Formula	Symmetry	Case	Functional	Remark	Calculated smallest direct gap [eV]	experiment
ordered GaSe0.5S0.5	P-6m2	-2.4% uniaxial strain along [1-100]	vdW-DF2	-	1.140	-
ZnCd4Se4Te	R3m	-1% uniaxial strain along [0001]	HSEsol	-	0.670	-
FeNaN	P63mc	+1% biaxial strain in the (10-10) plane, other dimensions held	DFT (r2SCAN)	-	0.958	-
CaTiO3 (calcium titanium oxide)	P4mm	-	hybrid DFT (HSE06)	-	4.479	CaTiO3 (orthorhombic perovskite, Pnma): smallest direct gap = 3.5 eV (Gamma-Gamma, approximate)
ZrHfGe2O8	I-4	+3% biaxial strain in the (001) plane	WC	-	3.432	-
MoWS2Te2	Cm	+0.75% biaxial strain in the (100) plane	DFT (r2SCAN)	-	1.193	-
AlB3N4	Pmm2	at 0.5 GPa	DFT (LDA)	-	2.942	-
chalcopyrite SnBeAs2	I-42d	-0.5% uniaxial strain along [110]	PBE0@PBE	-	1.996	-
MoW3S6Te2	Pm	-	PBE0@PBE	-	2.510	-
cubic boron arsenide	F-43m	-	SCAN	-	3.581	smallest direct gap = 4.12 eV (298 K, ellipsometry)
Pb2ZrSnO6	P4mm	-	HSEsol	-	3.783	-
Pb7S5Te2	C2/m	+1.5% uniaxial strain along [010]	HSE06@PBE	doubtful: the step to a band edge, which was taken from another method's bands, may not hold here	0.614	-